Co$_5$Ir (Cmmm, #65), -1% axial strain in the [100] direction
functional: DFT-PBEsol
distance from Co to its farthest first-shell neighbor: 2.537 Å
mean transverse normal strain: 0.376 %